AlPO₄(0 0 1) surface (space group P2₁), 4.5 Å slab by SevenNet-l3i5 (machine-learned potential) => surface energy 0.45 J m-2